α-cristobalite SiO2(101) surface with 4.9 single silanol groups per nm², band of the bend of OH bonded to Si (mixed with the Si-O stretch of OH bonded to Si; the 3rd highest in wavenumber of 3 such; one mode per cell) at the reacting site after the step O-H* + SiMe2(NMe2)2 → O-SiMe(NMe2)2* + CH4, 1.6 nm² supercell | r²SCAN+rVV10 (remark: not checked against measurements; the product may have lower forms) | integrated IR absorption intensity per cell, polarised along the surface normal 71 km/mol